First-principles data

r2SCAN+rVV10 run on RbAuSe [Cmcm] finished: lattice thermal conductivity κ_a at 300 K from r2SCAN BTE calculations = 1.52 W/(m K), lattice thermal conductivity along the b axis at 300 K (BTE, r2SCAN) = 0.46 W/(m K), κ_L along c at 300 K (r2SCAN-BTE) = 0.65 W/(m K), Λ_50 at 300 K (phonon BTE, r2SCAN) = 6.3 nm, average LTC at 300 K excluding isotope scattering, from r2SCAN Boltzmann transport calculations = 0.88 W/(m K), Γ_4ph/Γ_total of heat-carrying phonons at 300 K (r2SCAN, BTE) = 23.2 %
phonons alone in r2SCAN, at 300 K run on Y4PtAg3 [P4/mmm] finished: electron mean free path at 300 K = 5.65 nm
PBEsol run on Bi4As3Se [Pm, no. 6] finished: shear modulus G = 18 GPa, Young's modulus of elasticity = 48 GPa
r²SCAN run on Ti2P [P-62m, no. 189] finished: cell volume per atom = 14.7 A^3/atom
r²SCAN run on Ti2VIn [P4/mmm] finished: largest atomic magnetic moment = 1.54 μ_B, saturation magnetic polarisation J_s = 0.00 T, abs(P(E_F)) = 0.00 %, magnetic energy difference ΔE = E_other − E_FM (lowest-energy other order) = -22 meV per magnetic atom
r²SCAN run on BaWN3 [P21/c] finished: calculated minimum direct energy gap = 1.81 eV
r²SCAN run on CrSi [P213] finished: crystal density = 5.39 g/cm^3, E_compound − E_competing phases = 69 meV atom⁻¹, E_coh per atom = 4.24 eV per atom, total density of states (TDOS) at E_F = 0.39 per eV per atom; vs lab value: density = 5.38 g/cm³ (B20)
r²SCAN run on Mn3SnH [Pm-3m, no. 221] finished: bulk modulus B = 87 GPa
r²SCAN run on LaPdZnSi2 [I-4m2, no. 119] finished: magnetization M = 0.00 Bohr magnetons per atom
r2SCAN+rVV10 run on Mg5TeSe4 [I-4m2] finished: lattice thermal conductivity along the most conductive direction at 300 K (BTE, r2SCAN) = 13.49 W/(m K)
r2SCAN+rVV10 with the gap of HSE06, with independent particles run on spinel Sn3N4 [Fd-3m, no. 227], gap: HSE06 finished: thickness for OD 3 at 193 nm = 105 nm, optical constant n of the film at a wavelength of 193 nm = 2.87, k (film, λ = 193 nm) = 0.97
r²SCAN run on NiPd6Ga2 [Fmmm, no. 69] finished: magnetization M = 0.00 Bohr magnetons per atom
perturbation theory (r2SCAN) run on As2Te2Se [R-3m] finished: high-frequency dielectric constant used as input to AMSET = 32.9
r²SCAN run on Sc3Se2S2 [C2/m, no. 12] finished: E_form = -2.10 eV per atom
r²SCAN run on Cr2TiS4 [C2/m] finished: E_form = -1.22 eV per atom
r²SCAN run on NiTiF6 [R-3, no. 148] finished: crystal density = 3.65 g/cm^3, E_compound − E_competing phases = -45 meV atom⁻¹, E_coh per atom = 4.98 eV per atom
the Boltzmann equation for a metal (on r2SCAN's electron-phonon coupling, with PBEsol's spin-orbit correction) run on Ti2NbBi [P4/mmm, no. 123] finished: r2SCAN electron mean free path at 300 K, including any spin-orbit correction = 4.2 nm, phonon contribution to the electrical resistivity at 300 K at the r2SCAN level, with any spin-orbit coupling (SOC) correction included = 35.22 uOhm cm, line resistivity at 8 nm linewidth and 300 K (square cross-section, r2SCAN with any spin-orbit coupling correction) = 35.1 uOhm cm, electron Drude lifetime τ_D at T = 300 K from r2SCAN, with spin–orbit correction if any = 9.8 fs, ρ_max/ρ_min over directions (r2SCAN, SOC-corrected where applicable) = 1.68, ρ_ph(300 K) along the best-conducting direction (r2SCAN, SOC-corrected where applicable) = 25.76 uOhm cm
Boltzmann equation in the hybrid HSE06 run on Sc3GaO6 [Ia-3, no. 206], temperature: 300 finished: orientationally averaged κ_ph at T = 300 K from the BTE with HSE06 force constants = 5.73 W/(m K), smallest principal value of the lattice thermal conductivity tensor at 300 K (HSE06) = 5.73 W/(m K), ratio of κ_L along the most conductive direction to that along the least conductive at 300 K (Boltzmann transport, HSE06) = 1.00, mode-averaged relative phonon linewidth ⟨Γ/ω⟩ (HSE06 + BTE, 300 K) = 2.28 %, κ_C/(κ_P + κ_C) at 300 K (phonon BTE, HSE06) = 19.29 %
r²SCAN run on Ta5Al3B [P6_3/mcm, no. 193] finished: shear modulus G = 138 GPa, Young's modulus of elasticity = 336 GPa
r2SCAN+U+rVV10 run on Cs4Fe2O5 [C2/c, no. 15] finished: magnetization M = 0.00 Bohr magnetons per atom
r2SCAN+rVV10 run on Ba2Cu2ThTe5 [C2/m, no. 12] finished: calculated E_gap = 0.44 eV
r2SCAN+D4, with independent particles run on joséite-A (Bi4TeS2) finished: k (film, λ = 248 nm) = 2.45, optical constant n of the film at a wavelength of 248 nm = 1.07
PBEsol run on HfNbN [P4/nmm, no. 129], wavelength: 555, thickness: 200 finished: b* value = 18, metric chroma (C*) = 18, solar absorption efficiency of a flat surface = 38 %, visible light transmission (VLT) at 200 nm film thickness = 0.00 %, width of the hyperbolic energy window = 0.00 eV, 555 nm reflectivity contrast between light polarizations = 1 points
Meep, on r2SCAN run on orthorhombic perovskite SrNbO3 finished: wire-grid polarisation extinction ratio for 248 nm light = 8.1 dB, wire-grid polarizer transmittance at 248 nm = 75 %
r²SCAN run on Cu3InTe4 (1 0 1) surface [P-4m2, no. 115] finished: surface energy = 0.34 J/m²
G0W0 from r2SCAN run on Sc5Se4 [I4/m, no. 87] finished: hot-electron lifetime at 2 eV (G0W0) = 2.27 fs, inelastic mean free path of electrons at 2 eV from one-shot GW = 0.4 nm, inelastic mean free path of electrons at 5 eV from one-shot GW = 0.2 nm, τ_h at 2 eV (G₀W₀) = 2.2 fs, inelastic mean free path (IMFP) of 2 eV holes from G₀W₀ = 0.5 nm
r²SCAN run on Y2HfO5 [Pnma, no. 62] finished: crystal density = 7.75 g/cm^3, E_compound − E_competing phases = 31 meV atom⁻¹, E_coh per atom = 7.44 eV per atom
r²SCAN run on DyYO3 [C2, no. 5] finished: cell volume per atom = 14.9 A^3/atom
r2SCAN+rVV10 run on NdScI3 [C2/m, no. 12] finished: crystal density = 5.21 g/cm^3, E_compound − E_competing phases = 98 meV atom⁻¹
r²SCAN run on RbMoSbO6 (1 1 2) surface [Ima2, no. 46] finished: surface energy = 0.85 J/m²
r2SCAN+rVV10 run on ZnH2Se2O8 [P21/c] finished: crystal density = 3.83 g/cm^3, E_compound − E_competing phases = 17 meV atom⁻¹, E_coh per atom = 3.59 eV per atom
r2SCAN+rVV10 run on Ga2TeSe2 [Cc, no. 9] finished: bulk modulus B = 38 GPa